First-principles data

* triclinic CuMn2P3O12 (space group P-1): r2SCAN+U dNN(P–O) 1.49 Å, dNN(Mn–O) 1.83 Å, dNN(Cu–O) 1.91 Å
* cubic Be5Pt (space group F-43m): DFT (r2SCAN) ⟨V_Bader⟩(Pt) 31.9 Å³, ⟨V_Bader⟩(Be) 2.2 Å³
* tetragonal FeAgTlBr4 (space group I-4): r2SCAN+U+rVV10 electron effective mass mn* (density of states) 11 m_e, CB effective density of states at room temperature 8.6e+20 cm⁻³, splitting between the lowest CB and the next like-spin CB 0.29 eV, separation between Ec↑ and Ec↓ 1.11 eV, mh 2.4 m_e, hole density-of-states effective mass 1.9 m_e
* LaYMgZn (space group P4mm): DFT (r2SCAN) spectral extent of optical hyperbolicity 0.00 eV, average interband ε₂ between 800 and 2500 nm 39
* cubic IrLu2Li (space group Fm-3m): DFT (r2SCAN) formation enthalpy -0.69 eV per atom
* Mg3Ag4Al (space group R-3m): DFT (r2SCAN) CIE 1976 lightness 84, CIE a* -2, yellowness (b*) -10, C*ab 10
* Ba2LaAg2TaO8 (space group P4/mmm): DFT (r2SCAN) DOS at EF 0.11 per eV per atom
* rhombohedral CrSc3Na3Se8 (space group R-3m): DFT (r2SCAN) unsigned quadrupole coupling constant (QCC) of Sc 3.24 MHz, position of the highest-frequency peak in the scandium NQR spectrum 0.679 MHz, principal component of the electric field gradient at the chromium site -1.68 ×10²¹ V/m², (Vxx − Vyy)/Vzz at the Cr site 0.00, unsigned quadrupole coupling constant (QCC) of Cr 6.09 MHz, position of the highest-frequency peak in the chromium NQR spectrum 3.04 MHz
* monoclinic SmRbP4O12 (space group C2/c): r2SCAN shifted to the HSE06 gap zero-frequency electronic refractive index 1.60, high-frequency dielectric constant 2.58, optical constant n at 589 nm 1.62, optical birefringence (λ → ∞) 0.026, 589 nm birefringence 0.027, V-number 79
* tetragonal ZnCoMn (space group I4mm): DFT (r2SCAN) unsigned quadrupole coupling constant (QCC) of Co 12.7 MHz, position of the highest-frequency peak in the cobalt NQR spectrum 2.73 MHz, principal component of the electric field gradient at the zinc site -1.98 ×10²¹ V/m², (Vxx − Vyy)/Vzz at the Zn site 0.00, unsigned quadrupole coupling constant (QCC) of Zn 5.84 MHz, position of the highest-frequency peak in the zinc NQR spectrum 1.75 MHz
* hexagonal CoZrP (space group P63/mmc): DFT (r2SCAN) computed E_gap 0.00 eV
* triclinic C14H14O2S2 (space group P-1): r2SCAN+rVV10 dNN(C–H) 1.08 Å, nearest-neighbour spacing d(C–C) 1.37 Å, dNN(C–O) 1.37 Å, dNN(C–S) 1.74 Å
* hexagonal NiMgCa (space group P-62m): DFT (r2SCAN) DOS at EF 0.42 per eV per atom
* trigonal Mn2EuAs2 (space group P-3m1): DFT (r2SCAN) K0 57 GPa
* rhombohedral NpCe3Ca4N8 (space group R-3m): DFT (r2SCAN) Np 5f electron count per atom (filled states) 3.8, centroid of the occupied Np 5f PDOS (E_VBM = 0) -0.72 eV, N 2p electron count per atom (filled states) 4.2, centroid of the occupied N 2p PDOS (E_VBM = 0) -2.16 eV
* hexagonal AlPdMg2 (space group P63/mmc): DFT (r2SCAN) principal component of the electric field gradient at the magnesium site -0.54 ×10²¹ V/m², (Vxx − Vyy)/Vzz at the Mg site 0.00, unsigned quadrupole coupling constant (QCC) of Mg 2.62 MHz, position of the highest-frequency peak in the magnesium NQR spectrum 0.785 MHz, principal component of the electric field gradient at the palladium site -1.79 ×10²¹ V/m², (Vxx − Vyy)/Vzz at the Pd site 0.00